Calculations on the splitting of Si(OH)3-Si(GeH3)3 (a cluster standing in for SiGe) at its Si-Si bond by HF in water (3 further explicit waters, etchant at 1 mol/L, associative path) with r2SCAN-D4/SMD//B3LYP-D4 (remark: this method missed its lab check; the change with temperature is unreliable) yield a log₁₀(k_TST/s⁻¹) per bond (80 °C, [etchant] = 1 M) of 3.2.
With PBEsol ΔSCF on r2SCAN+rVV10 geometries, we obtain for a C atom (in C5MoO5; bonded to O, and to 3 Pt of the surface) of reacted Mo(CO)6 (split into C5MoO5 (on Pt) and CO (on Pt)) on clean Pt(111) (coverage 0.94 per nm²) (remark: not checked against measurements; other products may be lower) a C 1s core-level shift (work function of the adsorbate-free surface added) with respect to C bound to O and Mo in gaseous molybdenum hexacarbonyl of -1.65 eV.
Calculations on the etch step SF4(g) → F (on 1 Cu) + SF3 (on 1 O), with the surface's Cu-Cu, Cu-Cu, Cu-Cu, Cu-Cu and Cu-Cu formed, and Cu-Cu, Cu-Cu, Cu-Cu, Cu-Cu and Cu-Cu parted (SF4 breaking its S-F bond) on clean Cu2O(111) surface (1.24 nm² cell) with RPBE//r2SCAN+rVV10 (remark: not checked against measurements; the reference surface relaxed to a lower form; the surface is metastable, as it has a lower form) yield a reactant adsorption energy (negative if bound) of -0.02 eV and an energy change on forming the product from the separated reactants of -0.11 eV.
With HSE06 on r2SCAN+rVV10 geometries, we obtain for a free-standing (0001) film of 4 cation layers cut from hexagonal (P-3m1) La2O3 (indexed on a 3.9 × 3.9 × 6.1 Å cell, 2×2 cell, with 1 H2O taken up on each face per 53 Å² cell) (remark: not checked against measurements; it may have no barrier to the lower form; sensitive to the arrangement of H; only metastable) an abs(E_vac(top face) − E_vac(bottom face)) of 0.00 eV and an ionisation potential shift relative to the clean slab (measured from the bulk valence band maximum, averaged over the two faces) of -0.60 eV.
Calculations on Os on Ti's site in rutile TiO2 (P42/mnm) (charge +1, spin 3/2, about D2h symmetry, nucleus: O with 3 Ti at 1.95 to 1.96 Å, 4.08 Å from the atom with the most spin, mean of 8 alike) with HSE06 yield a ¹⁷O principal hyperfine coupling constant (smallest in magnitude) of 0.04 MHz, a ¹⁷O HFC principal value Aii (second largest in magnitude) of 0.07 MHz, a ¹⁷O HFC principal value Aii (greatest in magnitude) of -0.65 MHz and a core-polarisation term of the isotropic ¹⁷O HFCC of 0.09 MHz.
Calculations on OCCH2CC(O)O adsorbed on the Ir (100) facet with r2SCAN+rVV10//rev-vdW-DF2 (remark: the same calculation in rev-vdW-DF2 missed its lab check) yield an E_f [H2O(g)/CH4(g)/H2(g) reference] of 4.90 eV.
Calculations on an m-ZrO2 (-111) slab in vacuum (P21/c, 6 cation layers) (with 2 H2O taken up on each face, doped with 2 Y for Zr and 1 O vacancy per 44 Å² cell, dopants in the second cation layer) with r2SCAN+rVV10 (remark: not checked against measurements; sensitive to the arrangement of H; the k-mesh can miss a band edge) yield an ionisation potential of the dopant-side surface of 6.22 eV, an ionization energy I of the face farther from the dopants of 6.61 eV, an EA (surface nearest the dopants) of 1.96 eV, a far-side electron affinity of 2.35 eV and a calculated energy band gap (counting any surface states) of 4.26 eV.
Calculations on randomly placed N atoms on Rh sites in RhSi (Pnma) (6.0 per 100 lattice sites, or 12% of the Rh sites) with PBEsol (remark: many defects may have changed form on relaxing) yield an RMS atomic displacement from lattice sites of 0.32 Å and a maximum principal strain of any cell against the equal-volume ideal crystal, uncertainty up to 2 percentage points of 0.3 %.
With r2SCAN on HSE06 geometries, we obtain for an interstitial H atom paired with a vanadium atom occupying a Si lattice site in 4H-silicon carbide (P63mc) (4H polytype, charge 0, spin 1, on the quasi-cubic site of Si, about Cs symmetry, nucleus: C with 3 Si at 1.84 to 1.85 Å and 1 V at 2.00 Å, 2.0 Å from the atom with the most spin) a spin-up minus spin-down electron count in the atom's Voronoi cell of 0.001 electrons.
With harmonic transition-state theory on RPBE//rev-vdW-DF2, we obtain for the reaction Mo(PhEt)2* → Mo(PhEt)* + PhEt* on Mo(110) precovered with 9.1 NH per nm² (1.75 nm² cell, PhEt: ethylbenzene) (remark: the program warned about an electronic state; the layer has a lower arrangement that the search missed; the path may rise further; only an estimate, as no saddle converged; may be too fast, as any rise to the separated fragments isn't counted; the reactant is unbound in this method, so this means little) a log10(k1/s⁻¹), forward step, T = 200 °C of -17.8, a log10(k1/s⁻¹), forward step, T = 300 °C of -12.4 and a log10(k1/s⁻¹), forward step, T = 400 °C of -8.7.
Calculations on the dissociation of aqueous [CeF3(H2O)4] into [CeF3(OH)(H2O)2]⁻, H⁺ and H2O with r2SCAN-D4/SMD//B3LYP-D4 with no outer waters and a literature proton hydration energy (remark: the same calculation in ωB97M-V/SMD missed its lab check; the method's mean absolute error on like measurements is 4.0 log units; Ce's f orbital was held fixed, which can move it by several kJ/mol) yield a pK_a at 25 °C of 14.2.
With ωB97M-V/C-PCM//B3LYP-D4, we obtain for H3PO4-induced splitting of SiF3-OSi(OH)3 (SiO2 model cluster) at its Si–O bond under aqueous conditions (4 further explicit waters, etchant at 1 mol/L, associative path) (remark: this method missed its lab check; the vibrations don't confirm a saddle) a ΔG‡(25 °C, largest rise from reactants or any earlier minimum) of 52.7 kJ/mol and a log₁₀(k_TST/s⁻¹) per bond (25 °C, [etchant] = 1 M) of 3.6.
With B3LYP-D4/C-PCM with no outer waters, we obtain for aqueous [Au(NH2OH)(OH)] (linear, singlet, ligand bound by 1 amine N, protonated at O on N; ligand, in any protonation state: hydroxylamine) a d(O–H) of the most positively charged hydrogen of 0.973 Å, a zero-point energy of 146.6 kJ/mol and a number of atoms coordinated to Au of 2.
Calculations on an ordered monolayer of the sulfonic acid C4H10O3S (R-SO3H → RSO3* + H*, R = butyl, H* on a surface anion) on clean RuO2(110) surface (5.1 molecules per nm², 2 per cell) with optB88-vdW on rev-vdW-DF2 geometries (remark: not checked against measurements; r2SCAN+rVV10's magnetism here may be an artefact; noisy by about 0.05 eV) yield a substrate work function before coating of 5.75 eV.
Calculations on the S-Mg pair (S_O–Mg_Ga) in β-gallium(III) oxide (C2/m) (charge +1, on the Ga site with 6 O at 1.94 to 2.07 Å and the O site with 3 Ga at 1.84 to 1.94 Å, atom: Mg with 5 O at 1.97 to 2.11 Å and 1 S at 2.68 Å, part of the defect) with r2SCAN ΔSCF (remark: such values missed their lab check, which had only other elements; the frozen core may make Mg's shifts 10 to 20% too large) yield a Mg 2p binding energy minus that of magnesium substituting for gallium in charge state -1 of 1.02 eV, an initial-state contribution to the Mg 2p core-level shift relative to substitutional Mg on the Ga site in charge state -1 of 1.09 eV and a Mg 2p XPS shift due to final-state effects (referenced to magnesium substituting for gallium in the -1 charge state) of -0.07 eV.
Calculations on one N2 molecule in Na2Si2O5 glass (at one cell's bottleneck, in a ring of 3 Na, 3 Si and 6 O atoms, centred 1.04 Å from the nearest atom of the undisturbed glass, closest contact N to Na 2.43 Å, at the transition state) with r2SCAN+rVV10 (remark: a learned potential made the glass; bonds of the glass change; a lower path may be missing) yield a highest harmonic frequency of the guest (host atoms fixed) of 2440 1/cm, a 2nd highest harmonic frequency of the guest (host atoms fixed) of 290 1/cm, an ω_harm of the guest (3rd highest mode, fixed host) of 260 1/cm, a 4th highest guest harmonic frequency in the frozen-host approximation of 220 1/cm and a 5th highest guest harmonic frequency in the frozen-host approximation of 200 1/cm.
Calculations on the splitting of the B–O bond of B(OH)F-OSi(OH)3 (a molecular model of borosilicate glass) on reaction with H3PO4 in water (3 further explicit waters, etchant at 1 mol/L, associative path) with PBE0-D3(BJ)/SMD//B3LYP-D4 (remark: this method missed its lab check) yield a Gibbs energy change ΔG for forming the prereaction complex from the separated reactants at 25 °C of 2.6 kJ/mol and a Gibbs free energy of the second intermediate (adduct) relative to the separated reactants at 25 °C of 20.2 kJ/mol.
With PBE0-D3(BJ) on r2SCAN+rVV10 geometries, we obtain for the reaction Si-O + HBr → Si-Br + H-O of one molecule with one Si-O bond in non-crystalline SiO2 with 1 mol of OH per 6 mol of Si (simulation cell Si36O75H6) (at one 1.61 Å bond picked as typical, with the attacked Si bonded to 4 O, and the leaving O to 2 Si at an angle of 156° to the bond) (remark: the glass is a bond-switching model) a calculated band gap at Γ of the host cell before the molecule is added of 8.18 eV, a calculated HOMO–LUMO gap of the reactant-complex cell at Γ of 6.91 eV, a calculated Γ-point band gap of the cell at the transition state of 6.16 eV and a calculated product-state energy gap of the cell at the Gamma point of 7.25 eV.
With ωB97X-D3(BJ), we obtain for an intermediate in the gas-phase ligand-exchange reaction TiBr4 + Ga(CH3)3 → Ti(CH3)Br3 + Ga(CH3)2Br (singlet, with both the old and the new bonds) an entropy minus the summed entropies of the isolated reactants, all at 1 bar and 298 K of -175.3 J/(mol K), a Ti···Ga separation in the additional bonding contact between the reactants of 2.74 Å, a Mayer bond order (MBO) of the additional Ti–Ga bond linking the reactants of 0.22, a Ti···C separation in the additional bonding contact between the reactants of 2.94 Å, a Mayer bond order (MBO) of the additional Ti–C bond linking the reactants of 0.16 and a net Hirshfeld charge on the first reactant moiety of -0.10 e.
Calculations on the reaction Bi (adatom) + Ge (top layer) → Bi (top layer) + Ge (adatom) (incorporation of an adatom) on clean Ge(001)-(2×1) (2.56 nm² cell) with r2SCAN+rVV10 (remark: not checked against measurements) yield an energy of incorporation, negative when favorable of -0.22 eV.
With r2SCAN, we obtain for a near-interface interstitial H atom in the pseudomorphic Al0.25Ga0.75As-on-GaAs(001) stack (0.1 Å into the GaAs from interface 1, bonded to 1 As + 1 Ga at charge +1, bonded to 1 Ga at charge -1) (remark: one site in one model; the same calculation in HSE06 missed its lab check) a U_eff = E(q+1) + E(q−1) − 2E(q) at q = 0 of -0.69 eV.
Calculations on an O vacancy with added H near the interface of amorphous SiO2 on monolayer MoS2 (1.8 Å into the amorphous SiO2 from interface 1) with r2SCAN+rVV10 (remark: one site in one model; not checked against measurements) yield an Eb (>0 bound, free H atom reference) at midgap EF in ML MoS2 of 2.71 eV.
Calculations on the intermediate in the aqueous cleavage of the In-O bond of In(OH)F(H2O)-OIn(OH)2(H2O) (a cluster model of In2O3) by H2O2 (keeping its O-O bond) (3 further explicit waters, etchant at 1 mol/L, a path on which the metal first binds the new group; at this point: with the bond whole and a new group other than water on the metal) with B3LYP-D4/C-PCM yield an In–O(leaving group) distance of 2.188 Å.
With optB88-vdW//rev-vdW-DF2, we obtain for SiCl4* on Ni/Si-terminated NiSi(111) bearing 1.9 pre-adsorbed 1-dimethylamino-2-propoxide (dmap) ligands per nm² (1.54 nm² cell, dmap: 1-dimethylamino-2-propoxide) (remark: the same calculation in rev-vdW-DF2 missed its lab check on clean surfaces; the layer has a lower arrangement that the search missed) a chemisorption or physisorption energy (negative if bound) of -0.64 eV.